Simulation summary

InN (P63mc) with Te on 6.25% of the N sites (2.0×10²¹ cm⁻³), periodic array of neutral dopants, at the undoped r2SCAN lattice, site symmetry 3m | r²SCAN (remark: not checked against measurements) | average distance from Te to its nearest neighbors 2.629 Å | shortest Te nearest-neighbor distance 2.611 Å | maximum Te–ligand bond length 2.683 Å | Te displacement from the substitutional site 0.29 Å | average distance from the original host atom to its nearest neighbors before substitution 2.163 Å
heavily tellurium-doped 4H-SiC (P6_3mc) with 0.781% carbon-site substitution (3.8×10²⁰ cm⁻³), periodic array of neutral dopants, site beside 4 Si (hexagonal), at the undoped r2SCAN lattice, site symmetry m | r²SCAN (remark: not checked against measurements; another form is close in energy, and other methods may prefer it) | average distance from Te to its nearest neighbors 2.384 Å | shortest Te nearest-neighbor distance 2.344 Å | maximum Te–ligand bond length 2.494 Å | Te displacement from the substitutional site 0.16 Å | average distance from the original host atom to its nearest neighbors before substitution 1.886 Å | mean linear eigenstrain of the cell 0.275 %